formula	symmetry	method	remark	result	expt.
L12 CuNi3	-	PET-OMat-S (machine-learned potential)	-	θ_D^el 442.3 K	-
Cs3AgCl4	Pm-3m	MACE-MPA-0 (machine-learned potential)	-	θ_D^el 115.7 K	-
Al2GaO6Sc	R3	SevenNet-0 (machine-learned potential)	-	θ_D^el 714.2 K	-
KNaZn2F6	Fm-3m	SevenNet-l3i5 (machine-learned potential)	-	θ_D^el 411.9 K	-
CdMg2O4Zn	P3m1	PBE	-	θ_D^el 389.0 K	-
Ge2PbSe4Sn	P4/mmm	PBEsol	-	θ_D^el 268.8 K	-
ordered CdSe0.25S0.75	P-43m	PBE+D3	-	θ_D^el 198.2 K	-
ordered Cd0.25Mg0.75Te	Pm	PET-OMAD-S (machine-learned potential)	-	θ_D^el 171.3 K	-
RbSrCl3	Cmcm	PBE	-	θ_D^el 168.9 K; m_h* (harmonic average over directions) 1.702 m0	-
AlGaInO6Sc	R3	SevenNet-l3i5 (machine-learned potential)	-	θ_D^el 568.9 K	-
ordered Sn0.375Si0.625	Amm2	PET-OMat-S (machine-learned potential)	-	θ_D^el 327.5 K	-
SnSiO4	C2	SevenNet-0 (machine-learned potential)	-	θ_D^el 305.2 K	-
InGa4As3Sb2	Imm2	PBE	doubtful	θ_D^el 266.7 K	-
HgMgTe3Zn	P3m1	PBEsol	-	θ_D^el 168.5 K	-
Cs4I8In3Tl	P-3m1	PET-OMAD-S (machine-learned potential)	-	θ_D^el 88.99 K	-
C5GePbSi4Sn	Cm	PET-OMAD-S (machine-learned potential)	-	θ_D^el 511.3 K	-
3C-CSi	F-43m	r2SCAN	-	θ_D^el 1196 K	Debye temperature = 1200 K (3C, quoted as acoustic-phonon Debye temperature, approximate)
La5O14Ta2Y	C2/m	MACE-MPA-0 (machine-learned potential)	-	θ_D^el 416.1 K	-
ordered Ta0.5Nb0.5C	C2	PET-OMat-S (machine-learned potential)	-	θ_D^el 505.9 K	-
Ru2AlGe	P4/mmm	PET-OMAD-S (machine-learned potential)	-	θ_D^el 454.2 K	-
ordered Mg0.8Cd0.2Se	R3m	PBE	-	θ_D^el 231.8 K	-
CdGeO4Zn	Pmma	MACE-MPA-0+D3(BJ) (machine-learned potential)	-	θ_D^el 433.2 K	-
O3SiZn	C2/m	PBE	-	θ_D^el 525.4 K	-
ordered Hf0.5Zr0.5N	P4/mmm	PBEsol	-	θ_D^el 576.1 K	-